Computed values

pristine Ta-terminated θ-TaN (0001) surface, ordered monolayer of the thiol C10H5F17S (R-SH → RS* + ½ H2, R = 1H,1H,2H,2H-perfluorodecyl), molecules packed at 3.36 per nm², 1 to a cell by r²SCAN+rVV10 on rev-vdW-DF2 geometries (remark: this kind of calculation missed its lab check; such changes were mostly too negative) → work function shift ΔΦ on coating -0.71 eV
the aqueous cleavage of the Zn-O bond of Zn(OH)(H2O)2-OSn(OH)3 (a cluster model of an oxide of In, Ga, Zn or Sn, such as IGZO or ITO) by OH⁻, 3 further explicit waters, etchant at 1 mol/L, hydrolysis by LC-ωPBE-D3(BJ)/SMD//B3LYP-D4 (remark: this method missed its lab check; the metal has fewer neighbors than in many solids, so may react far more easily than its film; the metal may hold too few waters; ωB97M-V's barriers on metals are below measured ones; forms with a further bridge, which can be much lower, were left out) → activation free energy at 25 °C (largest rise from the reactants or any earlier minimum) 42.2 kJ mol⁻¹, log10 of the reaction rate per bond in 1/s from the Eyring equation at 25 °C with 1 M etchant 5.4
deposition of rhodium on Rh(211) by thermal ALD cycles of Rh(CF3COCHCOCF3)(CO)2/H2, doses: 10 Pa for 2 s then 100 Pa for 10 s, with 5 s purges, hfac: hexafluoroacetylacetonate by a mean-field microkinetic model on optB88-vdW//rev-vdW-DF2 (worse than guessing on published processes) (remark: this model missed its lab check; every site acts as a step edge in the model; the precursor already loosens a ligand as it lands; the model has no sink for the precursor's carbon, so any that stays limits growth; self-limited growth) → net areal density of Rh atoms added per cycle at 200 °C 4.3 atoms/nm², net areal density of Rh atoms added per cycle at 300 °C 3.4 atoms/nm², net areal density of Rh atoms added per cycle at 400 °C 2.8 atoms/nm²
amorphous In-Ga-Zn oxide (In:Ga:Zn = 4:1:1), O atom (bonded to 3 In and 1 Zn; 2.62 Å from the defect) at an O vacancy (charge +2; the missing O was bonded to 3 In; nearest metals In at 2.3 Å, In at 2.5 Å, In at 2.8 Å, In at 3.0 Å and In at 3.1 Å) by r2SCAN (remark: not checked against measurements; a learned potential made the glass; without the cell's charged background, about 0.2 eV higher per unit of positive charge; with the core hole its sign may differ) → O 1s binding energy shift in the initial-state approximation, relative to the O mean in the pristine film 0.64 eV, initial-state O 1s core-level binding energy shift relative to the same atom in the defect-free structure 0.42 eV
gas-phase dissociation Al(CH2tBu)Cl2 → AlCl2 + CH2tBu by CCSD(T)//ωB97X-D3(BJ) (remark: not checked against measurements) → BDE(0 K) 3.46 eV
polar Pca2_1 Hf0.5Zr0.5O2(001) slab between the Ti faces of two TiN(111) electrodes shorted together, 8 cation planes thick, ordered alloy, rock-salt TiN strained to fit the film, abrupt single-domain model, polarization counted from cubic fluorite, with Y in place of all the outermost cations and 1/2 O removed for each outermost cation at its top interface, polarized toward the top interface, at the interface that the polarization points away from by r²SCAN+rVV10 (remark: not checked against measurements) → density of atomic contacts across the interface between film-side O and electrode-side Ti 22.7 per nm², d_min(O_film–Ti_electrode) 2.07 Å, mean interfacial bond length between film O and electrode Ti 2.16 Å, density of atomic contacts across the interface between film-side Zr and electrode-side Ti 13.9 per nm², d_min(Zr_film–Ti_electrode) 2.90 Å, mean interfacial bond length between film Zr and electrode Ti 3.46 Å
zinc-doped Si3Ge (P-4m2) containing 7.5×10²⁰ cm⁻³ of substitutional Zn_Ge (6.25% of that sublattice), neutral dopants arranged periodically in an ordered alloy, fixed undoped r2SCAN cell, without spin-orbit interaction by TASK on r²SCAN geometries (remark: not checked against measurements; the band is ill-defined at some k-points; the Fermi level is uncertain) → distance of EF below the VB edge 0.461 eV, conduction band edge energy measured from the Fermi level 1.047 eV
the reaction Mo(CH2CHCH2)Cp(CO)2* → Mo(CH2CHCH)Cp(CO)2* + H* on Mo(110) precovered with 9.1 CO per nm², 1.75 nm² cell by harmonic transition-state theory on r²SCAN+rVV10//rev-vdW-DF2 (remark: the same calculation in rev-vdW-DF2 missed its lab check on clean surfaces' barriers; any barrier to entering the layer is left out; may be too fast, as any rise to the separated fragments isn't counted) → log10 of the unblocked reaction probability per gas-surface encounter at 300 °C (no blocking by the layer) 0.0